compound, space group, functional, remark, formation energy per atom [eV per atom]
Al1 In4 Sb5, "I-4, #82", LDA, -, -0.10
Sn3GeO4, Pm, rVV10, -, -1.33
Li1 P1 Sr1, "P4/nmm, #129", r2SCAN, -, -1.16
Al3 B1 N1 P3, "Cm, #8", HSE06, -, -0.48
Sc2 Zn1, "Cmcm, #63", HSE06, -, -0.26
La1 Ru1 Zn1, "P-6m2, #187", OFR2, -, -0.17
Al1 Pd2 Y3, "P4/mmm, #123", rVV10, doubtful: it includes the strain energy of another functional's geometry, -0.73
Ga2PbTe4, C2/m, PBEsol, -, -0.19
Pt2 S2 Se4 Ti1, "P3m1, #156", HSE06, doubtful: it includes the strain energy of another functional's geometry, -0.75
Li2 O2 Sr1, "P-3m1, #164", PBEsol, -, -2.20
K2Sn2TeSe5, P1, r2SCAN, -, -0.73
Au1 Pt3, "P-6m2, #187", LDA, -, 0.07
Hf2ZnNi3Al2, P-4m2, PET-OMat-S (machine-learned potential), -, -0.54
ScRh2PtB, P4/mmm, rev-vdW-DF2, -, -0.78
Hg3 S4 Sn1, "P-43m, #215", r2SCAN, -, -0.19
Al1 Ge2 O6 Ta1, "Pmm2, #25", MS-PBEl, doubtful: it includes the strain energy of another functional's geometry, -1.96